Computed values

r2SCAN+rVV10 run on H/Si(100), coverage 8.5 H nm⁻², adsorbed on the clean p(2×2) buckled-dimer reconstruction, 1.18 nm² cell (remark: a rebuilt layer, which a real surface needn't reach; from a provisional projection) finished: bond-averaged H-Si ICOHP for added H atoms with Si coordination number 1 = -6.09 eV, avg. H-Si bond order from ICOBI, added H on 1 Si = 0.94